Simulation summary

Q: What does OFR2 give for SrGe₂Te₃ (P3̄m1, No. 164)?
A: The hole mass (harmonic mean over directions) is 0.382 m_e.

Task: estimate the mBJ result for beta-NaFeO2-type zinc germanium nitride (+1.5% [100] uniaxial strain).
Answer: hole mass (harmonic mean over directions) 0.637 m_e

Q: What does evGW0@r2SCAN give for SrLa₂SnO₆ (R3̄, No. 148)?
A: The computed smallest direct gap is 6.440 eV.

Task: estimate the r2SCAN result for Ca₃SeTe₂ (P3̄m1, No. 164).
Answer: elastic constant C13 28.03 GPa, elastic constant C33 74.39 GPa, elastic constant C44 34.88 GPa, Poisson's ratio (Hill average) 0.227, longitudinal speed of sound in a polycrystal 4.444 km/s and transverse speed of sound in a polycrystal 2.641 km/s